Calculated properties

With r2SCAN+rVV10 with HSE06 band edges, we obtain for Br incorporated on the Se sublattice (Br(Se)) in BaB2Se4 (Cccm, No. 66) (8l site at (0.25, 0.89, 0)) a zero-phonon line (ZPL) for hole capture at q = 0 of 1.99 eV, a reorganization energy for hole capture by the q = 0 defect of 0.33 eV, a mean energy of the phonons coupled to hole capture by a centre of charge 0 of 49 meV, a lower limit on the Huang–Rhys factor for hole capture by a center of charge 0 of 6.8, a ΔE_b (classical, nonradiative hole capture, q = 0) of 2.05 eV and an emission maximum assuming radiative hole capture by a center of charge 0 of 1.66 eV.